* tetragonal BaInSiF in P4/nmm, tetragonal: hybrid DFT (HSE06) V/N 23.9 Å^3/atom